Computed values

Formula & Space group & System & Functional & Result \\
\hline
K$_3$BAs$_2$ & #15 & substitutional tellurium impurity at the arsenic site (Te$_{\mathrm{As}}$), 1 in 8 & DFT-HSE06 & calculated largest energy gap near the Fermi level 0.934 eV; calculated occupied-unoccupied gap 0.934 eV; total spin moment per cell 1 Bohr magnetons; maximum atom-resolved spin moment 0.237 Bohr magnetons \\
(001) BiCoO$_3$ surface & #62 & 10.6 Å film & DFT-HSE06 & surface energy per unit area 0.97 J m⁻² \\